* amorphous InGaZnO4 of low density (4.75 g/cm³), In atom (bonded to 5 O at 2.09 to 2.31 Å), defect-free, quenched sample 2: r2SCAN (remark: such values missed their lab check, which had only other elements; a learned potential made the glass) ¹¹⁵In quadrupole coupling C_Q (eQV_zz/h) -149 MHz, EFG asymmetry parameter η 0.45